Calculated properties

We ran LAK on r2SCAN geometries on a Zn atom (bonded to 5 O; 3.97 Å from the defect) at interstitial H (charge -1; as H on metal; nearest metals Zn at 1.7 Å, In at 1.9 Å, Zn at 2.4 Å, In at 3.1 Å and Ga at 3.5 Å) in amorphous InGaZnO4 (remark: such values missed their lab check; a learned potential made the glass; usually not the lowest form at this charge) and found that its quadrupole coupling C_Q of ⁶⁷Zn is 21.7 MHz.